We ran WC on monoclinic ordered AlSe0.5S0.5 in P2/m (remark: doubtful: it includes the strain energy of another functional's geometry) and found that its formation energy is -0.71 eV per atom.

We ran PET-OMat-S (machine-learned potential) on rhombohedral Li4NCl in R-3m ((0001) biaxial strain, ε = +0.5%) and found that its mean lattice thermal conductivity at 300 K is 2.334 W/(m K), its lattice thermal conductivity across the c axis at 300 K is 2.619 W/(m K), its lattice thermal conductivity along the c axis at 300 K is 1.764 W/(m K) and its mean lattice thermal conductivity at 300 K with a single isotope of each element is 2.355 W/(m K).

When LiMgPdSn-type GaCoFeCr is calculated with PBEsol (remark: without LO-TO splitting), the highest zone-center phonon is 265 cm⁻¹.

When tetragonal AlIn2NAs2 in I-4m2 ((001) biaxial strain, ε = -0.5%) is calculated with r2SCAN (remark: without LO-TO splitting), the highest zone-center phonon is 436 cm⁻¹.

When monoclinic Mo3V2Zr in P2/m is calculated with HSE06, the calculated band gap is 0.00 eV.

When B3 AlP is calculated with AFQMC, the volume is 20.5 Å³ per atom.

When Ta2Zr2CN in P3m1 is calculated with PET-OMAD-S (machine-learned potential), the elastic constant C44 is 58.13 GPa, the Poisson's ratio (Hill average) is 0.308, the longitudinal speed of sound in a polycrystal is 5.151 km/s, the transverse speed of sound in a polycrystal is 2.714 km/s and the elastic Debye temperature is 369.0 K.

When monoclinic AlIn2Cu3O6 in C2/m is calculated with LDA, the calculated smallest direct gap is 0.734 eV.